Task: estimate the r2SCAN+rVV10//rev-vdW-DF2 result for solid Ge3NH9 (SMILES [GeH3][N]([GeH3])[GeH3]) (hypothetical molecular crystal built by substitution into the Si analogue's structure, P-1, 2 f.u. per primitive cell) (remark: the same calculation in rev-vdW-DF2 missed its lab check on differences between like compounds; melting and decomposition are ignored).
Answer: log10 of the vapor pressure in Pa (-125 °C) -4.4, log10 of the vapor pressure in Pa (-75 °C) 0.5, log10 of the vapor pressure in Pa (-25 °C) 3.4, log10 of the vapor pressure in Pa (25 °C) 5.3 and sublimation temperature at a vapor pressure of 1 Torr 223 K

Q: What does rev-vdW-DF2 give for the solid phase of AsI3 (R-3 molecular crystal with 2 formula units in the primitive unit cell) (remark: this method missed its lab check on differences between like compounds; melting and decomposition are ignored; the crystal's bond lengths may be wrong, to judge by measurements; the molecule's bonding changes as it leaves the crystal; the crystal's vibrations may need more k-points; this functional's sublimation energies depend on the pseudopotentials)?
A: The log10 of the vapor pressure in Pa (25 °C) is -5.1, the log10 of the vapor pressure in Pa (150 °C) is 0.7, the log10 of the vapor pressure in Pa (200 °C) is 2.1, the log10 of the vapor pressure in Pa (250 °C) is 3.3 and the sublimation temperature at a vapor pressure of 1 Torr is 473 K.

Task: estimate the rev-vdW-DF2 result for the solid phase of HgI2 (molecular crystal, space group Cmc21, 2 formula units per primitive cell) (remark: this method missed its lab check on differences between like compounds; melting and decomposition are ignored; this functional's sublimation energies depend on the pseudopotentials).
Answer: log10 of the vapor pressure in Pa (25 °C) -1.9, log10 of the vapor pressure in Pa (100 °C) 1.0, log10 of the vapor pressure in Pa (150 °C) 2.4, log10 of the vapor pressure in Pa (200 °C) 3.5 and sublimation temperature at a vapor pressure of 1 Torr 412 K

Q: What does PBE0-D4//rev-vdW-DF2 give for solid Al(C2H6Te)Cl3 (C2H6Te has SMILES C[Te]C) (molecular crystal, space group Pbcm, 4 formula units per primitive cell) (remark: the same calculation in rev-vdW-DF2 missed its lab check on differences between like compounds; melting and decomposition are ignored; this method overstates metal-organics' vapor pressures, on average over tenfold)?
A: The log10 of the vapor pressure in Pa (25 °C) is -1.2, the log10 of the vapor pressure in Pa (50 °C) is 0.2, the log10 of the vapor pressure in Pa (100 °C) is 2.3, the log10 of the vapor pressure in Pa (150 °C) is 3.9 and the sublimation temperature at a vapor pressure of 1 Torr is 369 K.

Task: estimate the rev-vdW-DF2 result for solid C3H9NOSi (SMILES CC(C)=NO[SiH3]) (P21/c molecular crystal with 4 formula units in the primitive unit cell) (remark: this method missed its lab check on differences between like compounds; melting and decomposition are ignored; this functional's sublimation energies depend on the pseudopotentials).
Answer: log10 of the vapor pressure in Pa (-75 °C) -0.5, log10 of the vapor pressure in Pa (-25 °C) 2.8, log10 of the vapor pressure in Pa (25 °C) 4.9 and sublimation temperature at a vapor pressure of 1 Torr 237 K

Task: estimate the r2SCAN-D4//rev-vdW-DF2 result for solid Ru(C5H4Me)(CO)2I (P-1 molecular crystal with 2 formula units in the primitive unit cell) (remark: the same calculation in rev-vdW-DF2 missed its lab check on differences between like compounds; melting and decomposition are ignored; this method overstates metal-organics' vapor pressures, on average over tenfold).
Answer: log10 of the vapor pressure in Pa (25 °C) -0.2, log10 of the vapor pressure in Pa (50 °C) 1.0, log10 of the vapor pressure in Pa (100 °C) 3.0, log10 of the vapor pressure in Pa (150 °C) 4.5 and sublimation temperature at a vapor pressure of 1 Torr 350 K

Q: What does r2SCAN+rVV10//rev-vdW-DF2 give for solid Zn4(OCH2tBu)4(Et)4 (P42/n molecular crystal with 2 formula units in the primitive unit cell) (remark: the same calculation in rev-vdW-DF2 missed its lab check on differences between like compounds; melting and decomposition are ignored; a very soft mode may overstate the entropy and pressure)?
A: The log10 of the vapor pressure in Pa (25 °C) is -11.9, the log10 of the vapor pressure in Pa (175 °C) is -1.9, the log10 of the vapor pressure in Pa (225 °C) is 0.1, the log10 of the vapor pressure in Pa (275 °C) is 1.7 and the sublimation temperature at a vapor pressure of 1 Torr is 562 K.

Q: What does rev-vdW-DF2 give for solid C3H12BN (SMILES [BH3-][N+](C)(C)C) (R3m molecular crystal with 1 formula unit in the primitive unit cell) (remark: this method missed its lab check on differences between like compounds; melting and decomposition are ignored; this functional's sublimation energies depend on the pseudopotentials)?
A: The log10 of the vapor pressure in Pa (0 °C) is 0.5, the log10 of the vapor pressure in Pa (25 °C) is 1.6, the log10 of the vapor pressure in Pa (50 °C) is 2.5, the log10 of the vapor pressure in Pa (100 °C) is 4.0 and the sublimation temperature at a vapor pressure of 1 Torr is 313 K.

Q: What does rev-vdW-DF2 give for solid Cu(C8H14NO)2 (C8H14NO has SMILES CC([O-])=CC(C)=NC(C)C) (C2/c molecular crystal with 2 formula units in the primitive unit cell) (remark: this method missed its lab check on differences between like compounds; melting and decomposition are ignored; this method overstates metal-organics' vapor pressures, on average over tenfold; this functional's sublimation energies depend on the pseudopotentials)?
A: The log10 of the vapor pressure in Pa (25 °C) is -4.3, the log10 of the vapor pressure in Pa (100 °C) is 0.0, the log10 of the vapor pressure in Pa (150 °C) is 2.0, the log10 of the vapor pressure in Pa (200 °C) is 3.6 and the sublimation temperature at a vapor pressure of 1 Torr is 426 K.

Q: What does rev-vdW-DF2 give for solid Al(NMe3)H3 (hypothetical molecular crystal built by substitution in the Ga analogue's structure, R3m, 1 f.u. in the primitive cell) (remark: this method missed its lab check on differences between like compounds; melting and decomposition are ignored; this method overstates metal-organics' vapor pressures, on average over tenfold; the crystal has an imaginary mode; this functional's sublimation energies depend on the pseudopotentials)?
A: The log10 of the vapor pressure in Pa (0 °C) is -0.1, the log10 of the vapor pressure in Pa (25 °C) is 1.0, the log10 of the vapor pressure in Pa (50 °C) is 1.9, the log10 of the vapor pressure in Pa (100 °C) is 3.3 and the sublimation temperature at a vapor pressure of 1 Torr is 330 K.

Q: What does r2SCAN+rVV10//rev-vdW-DF2 give for solid CrO2F2 (layered structure, space group P21/c, 4 formula units per primitive cell) (remark: the same calculation in rev-vdW-DF2 missed its lab check on differences between like compounds; melting and decomposition are ignored; the volume may be wrong, to judge by measurements; the crystal's bond lengths may be wrong, to judge by measurements)?
A: The log10 of the vapor pressure in Pa (-175 °C) is -6.9, the log10 of the vapor pressure in Pa (-125 °C) is 0.3, the log10 of the vapor pressure in Pa (25 °C) is 7.2 and the sublimation temperature at a vapor pressure of 1 Torr is 171 K.

Task: estimate the PBE0-D4//rev-vdW-DF2 result for solid Cu(C4H2Cl6N3)2 (C4H2Cl6N3 has SMILES N=C(N=C([NH-])C(Cl)(Cl)Cl)C(Cl)(Cl)Cl) (P-1 molecular crystal with 1 formula unit in the primitive unit cell) (remark: the same calculation in rev-vdW-DF2 missed its lab check on differences between like compounds; melting and decomposition are ignored; this method overstates metal-organics' vapor pressures, on average over tenfold; a very soft mode may overstate the entropy and pressure).
Answer: log10 of the vapor pressure in Pa (25 °C) -8.6, log10 of the vapor pressure in Pa (200 °C) 1.6, log10 of the vapor pressure in Pa (250 °C) 3.3, log10 of the vapor pressure in Pa (300 °C) 4.6 and sublimation temperature at a vapor pressure of 1 Torr 487 K

Task: estimate the r2SCAN+rVV10//rev-vdW-DF2 result for solid Ti(C7H9N)Br4 (C7H9N has SMILES Cc1cccc(C)n1) (C2 molecular crystal, primitive cell of 2 formula units) (remark: the same calculation in rev-vdW-DF2 missed its lab check on differences between like compounds; melting and decomposition are ignored).
Answer: log10 of the vapor pressure in Pa (25 °C) -4.6, log10 of the vapor pressure in Pa (125 °C) 0.5, log10 of the vapor pressure in Pa (175 °C) 2.2, log10 of the vapor pressure in Pa (225 °C) 3.5 and sublimation temperature at a vapor pressure of 1 Torr 446 K

Q: What does r2SCAN+rVV10//rev-vdW-DF2 give for solid Zr(C5H4Me)2Cl2 (molecular crystal, space group Pnma, 4 formula units per primitive cell, hypothetical packing copied from the Hf analogue) (remark: the same calculation in rev-vdW-DF2 missed its lab check on differences between like compounds; melting and decomposition are ignored)?
A: The log10 of the vapor pressure in Pa (25 °C) is -5.0, the log10 of the vapor pressure in Pa (100 °C) is -0.7, the log10 of the vapor pressure in Pa (150 °C) is 1.3, the log10 of the vapor pressure in Pa (200 °C) is 2.9 and the sublimation temperature at a vapor pressure of 1 Torr is 448 K.

Q: What does rev-vdW-DF2 give for solid Nb(C9H20N3)(NMe2)4 (C9H20N3 has SMILES CCN=C([N-]C(C)(C)C)N(C)C) (hypothetical molecular crystal built by substitution into the Ta analogue's structure, P21/c, 4 f.u. per primitive cell) (remark: this method missed its lab check on differences between like compounds; melting and decomposition are ignored; this method overstates metal-organics' vapor pressures, on average over tenfold; this functional's sublimation energies depend on the pseudopotentials)?
A: The log10 of the vapor pressure in Pa (25 °C) is -4.8, the log10 of the vapor pressure in Pa (125 °C) is 0.6, the log10 of the vapor pressure in Pa (175 °C) is 2.4, the log10 of the vapor pressure in Pa (225 °C) is 3.8 and the sublimation temperature at a vapor pressure of 1 Torr is 440 K.

Task: estimate the rev-vdW-DF2 result for solid Zn(Et)2 (I41md molecular crystal with 2 formula units in the primitive unit cell) (remark: this method missed its lab check on differences between like compounds; melting and decomposition are ignored; this method overstates metal-organics' vapor pressures, on average over tenfold; this functional's sublimation energies depend on the pseudopotentials).
Answer: log10 of the vapor pressure in Pa (-75 °C) -1.0, log10 of the vapor pressure in Pa (-25 °C) 2.3, log10 of the vapor pressure in Pa (25 °C) 4.5 and sublimation temperature at a vapor pressure of 1 Torr 245 K